When Ca on Hf's site next to interstitial Cu in monoclinic HfO2 [P21/c] (in its lowest form at each charge) is calculated with r2SCAN meta-GGA (remark: the supercell may bias an open shell's anisotropy; not checked against measurements), the slope of the defect formation energy versus biaxial strain in the (001) plane (tensile positive) for charge state 0 is -226 meV/% and the formation energy change per unit tensile strain under [100] uniaxial stress, defect charge 0 is -134 meV/%.